DFT results

[transition-state theory on r2SCAN+rVV10] LaAlO3 with an amorphous structure, reaction Al-O + H2 → Al-H + H-O of one molecule with one Al-O bond, at one typical 1.76 Å bond of the attacked AlO4 unit, leaving O shared by 2 Al and 1 La, its other bonds at 113° and 125° to this one (remark: not checked against measurements; a learned potential made the glass; other bonds change too; the search is unsure in glasses with a metal; the attacked bond doesn't fully break; no tunnelling or back reaction): log10 of the rate per bond in s⁻¹ (in equilibrium with the gas at 1 bar, 400 °C) = -10.6, log10 of the rate per bond in s⁻¹ (in equilibrium with the gas at 1 bar, 900 °C) = -3.4
[transition-state theory on r2SCAN+rVV10] GeSe2 with an amorphous structure, reaction Ge-Se + HBr → Ge-Br + H-Se of one molecule with one Ge-Se bond, one site chosen for a low-lying TS, d(Ge–Se) = 2.39 Å, ∠Ge–Se–Ge = 103°, 4 Se on the attacked Ge, 2 Ge on the leaving Se (remark: not checked against measurements; a learned potential made the glass; the highest of 3 saddles; a higher saddle may lie on the way; counted from a lower form of the glass; no tunnelling or back reaction): log10 of the rate per bond in s⁻¹ (in equilibrium with the gas at 1 bar, 400 °C) = 4.2, log10 of the rate per bond in s⁻¹ (in equilibrium with the gas at 1 bar, 900 °C) = 5.0